compound & symmetry & case & theory & computed direct band gap [eV] \\
\hline
Sr5N2Se2 & C2/m & +3% biaxial strain in the (001) plane & DD-RSH-CAM & 1.955 \\